* Ti2Ge in P63/mmc: r2SCAN magnetization M 0.00 Bohr magnetons per atom
* ErFe6Al6 in Immm: r2SCAN (remark: 4f moments left out; the magnetic order is undecided) magnetization M 0.93 Bohr magnetons per atom
* BiNZr3 in Cmcm, No. 63: r2SCAN magnetization M 0.00 Bohr magnetons per atom
* B6LiNb2 in P6/mmm, No. 191: r2SCAN+rVV10 magnetization M 0.00 Bohr magnetons per atom
* B6Ta5 in Cmmm, No. 65: r2SCAN+rVV10 magnetization M 0.00 Bohr magnetons per atom
* Ce3S4 in I-43d, No. 220: r2SCAN magnetization M 0.57 Bohr magnetons per atom
* Zr2TaC3 in C2/m: r2SCAN magnetization M 0.00 Bohr magnetons per atom
* paraelectric strontium bismuth tantalum oxide in I4/mmm, No. 139: r2SCAN+rVV10 magnetization M 0.00 Bohr magnetons per atom
* DyInNi in P-62m, No. 189: r2SCAN (remark: 4f moments left out) magnetization M 0.00 Bohr magnetons per atom
* Si5Sr4Zn3 in P-6m2, No. 187: r2SCAN magnetization M 0.00 Bohr magnetons per atom
* HgPb4 in R-3m, No. 166: r2SCAN magnetization M 0.00 Bohr magnetons per atom
* Hg2Nb2O7 in Fd-3m, No. 227: r2SCAN magnetization M 0.00 Bohr magnetons per atom
* magnesium indate in Pnma, No. 62: r2SCAN magnetization M 0.00 Bohr magnetons per atom
* FeTi3 in Immm, No. 71: r2SCAN magnetization M 0.12 Bohr magnetons per atom
* LaSi4Sr2 in Immm, No. 71: r2SCAN magnetization M 0.00 Bohr magnetons per atom
* Al2B2RuTc2 in Cmmm, No. 65: r2SCAN magnetization M 0.00 Bohr magnetons per atom